Simulation summary

| formula | space group | case | theory | E(ε) − E(0) [meV/atom] | σ (uniaxial, tension positive) [GPa] |
|---|---|---|---|---|---|
| Ge5Si | Imm2 | -3% uniaxial strain along [100], other dimensions held | DFT (LDA) | 10.38 | -5.336 |